First-principles data

RbAg3Cd(CN)6 [P312]
functional: DFT (r2SCAN)
shortest C–N bond length: 1.16 angstrom
shortest Ag–C bond length: 2.04 angstrom
shortest Cd–N bond length: 2.33 angstrom
shortest Rb–N bond length: 3.02 angstrom

Ba2SiSe4 [P21/m]
functional: hybrid DFT (HSE06)
computed bandgap: 3.26 eV

Ti2Co3Ni [R-3m]
functional: DFT (r2SCAN)
L* (CIELAB colour): 81
a* (CIELAB colour): 2
color parameter b*: 1
CIELAB chroma C*: 2

YMnZn11 [C2/m]
functional: DFT (r2SCAN)
average Bader volume of Y: 16.1 Å3
average Bader volume of Mn: 13.3 Å3
average Bader volume of Zn: 15.3 Å3